First-principles data

## Re₃SnS₆Se₂ (P3m1)
DFT (LDA) results
D(E) averaged from about 0.4 eV below to about 0.4 eV above E_F: 0.584 states/eV per atom

## Ir₄PdAuZn₆ (I4/mmm), -1% [001] uniaxial strain
HSEsol results
D(E) averaged from about 0.4 eV below to about 0.4 eV above E_F: 0.274 states/eV per atom
E_strained − E_unstrained: 0.778 meV per atom
axial stress under uniaxial loading (tensile positive): -1.865 GPa

## BaAu₂ZnIn (F222)
vdW-DF3-opt1 results
D(E) averaged from about 0.4 eV below to about 0.4 eV above E_F: 0.523 states/eV per atom

## AgSn2 (I4/mcm)
DFT-HSE06 results
D(E) averaged from about 0.4 eV below to about 0.4 eV above E_F: 0.381 states/eV per atom

## Mo2RuRh3Si2 (I4mm)
DFT-PBEsol results
D(E) averaged from about 0.4 eV below to about 0.4 eV above E_F: 0.514 states/eV per atom
maximum phonon frequency at Γ (simulation cell): 388.2 cm^-1

## W₂Mo₂GeSi₇ (P4mm)
optB86b-vdW results
D(E) averaged from about 0.4 eV below to about 0.4 eV above E_F: 0.136 states/eV per atom

## Zr₂Au (C2/m)
DFT-r2SCAN results
D(E) averaged from about 0.4 eV below to about 0.4 eV above E_F: 0.613 states/eV per atom

## HfZrV₁₀ (C2/m), (001) plane strained biaxially by +0.8%
r2SCAN+SOC results
D(E) averaged from about 0.4 eV below to about 0.4 eV above E_F: 1.559 states/eV per atom

## PdCd₂ (I4/mcm)
rSCAN results
D(E) averaged from about 0.4 eV below to about 0.4 eV above E_F: 0.297 states/eV per atom

## HfZrIr₄Ga₂ (Cmmm)
DFT-HSE06 results
D(E) averaged from about 0.4 eV below to about 0.4 eV above E_F: 0.179 states/eV per atom
Hill-averaged shear modulus G_H: 106.4 GPa
modulus of elasticity (Hill average): 277.6 GPa
maximum phonon frequency at Γ (simulation cell): 268.5 cm^-1
alloy formation enthalpy from the I4/mmm parent compounds HfIr₂Ga and ZrIr₂Ga: -0.073 meV per atom
Voigt-Reuss-Hill Poisson ratio ν_VRH: 0.304

## Zr₃HfAl₈ (P3m1)
DFT-HSE06 results
D(E) averaged from about 0.4 eV below to about 0.4 eV above E_F: 0.263 states/eV per atom

## Tb₂MnCo₃Si₄ (C222)
DFT-PBEsol results
D(E) averaged from about 0.4 eV below to about 0.4 eV above E_F: 1.680 states/eV per atom
spin polarisation in the vicinity of the Fermi level: -55.79 %
maximum phonon frequency at Γ (simulation cell): 438.1 cm^-1
maximum site-projected spin moment: 5.953 Bohr magnetons
alloy formation enthalpy from the I4/mmm parent compounds TbMn₂Si₂ and TbCo₂Si₂: 5.854 meV per atom

## HfNb₂Ru₃N₆ (P312)
DFT-r2SCAN results
D(E) averaged from about 0.4 eV below to about 0.4 eV above E_F: 0.458 states/eV per atom

## Y3HfAl8 (P3m1)
r2SCAN+SOC results
D(E) averaged from about 0.4 eV below to about 0.4 eV above E_F: 0.460 states/eV per atom

## Ca4Ag3AuAs4 (Imm2)
DFT-r2SCAN results
D(E) averaged from about 0.4 eV below to about 0.4 eV above E_F: 0.039 states/eV per atom

## Sc2TaNbSe8 (C2)
DFT-PBEsol results
D(E) averaged from about 0.4 eV below to about 0.4 eV above E_F: 0.188 states/eV per atom
Hill-averaged shear modulus G_H: 30.80 GPa
modulus of elasticity (Hill average): 80.82 GPa
Voigt-Reuss-Hill Poisson ratio ν_VRH: 0.312
speed of sound (longitudinal, polycrystalline): 4.261 km s⁻¹
v_t (polycrystal): 2.227 km s⁻¹